1. thermally driven Mo ALD on Mo(110) with a dose of Mo(N(CH3)2)4 followed by a dose of CH3CH2OH, doses: 10 Pa for 2 s then 100 Pa for 10 s, with 5 s purges: a mean-field microkinetic model on RPBE//rev-vdW-DF2 (worse than guessing on published processes) (remark: this model missed its lab check; the model has no sink for the precursor's carbon, so any that stays limits growth; saturation is unsure, as dense layers rebuild the surface; no growth of Mo, with solid C favoured; that may be false, as this functional puts deposition too far uphill) net Mo growth per cycle (100 °C) 0.00 atoms/nm², net Mo growth per cycle (400 °C) 0.00 atoms/nm²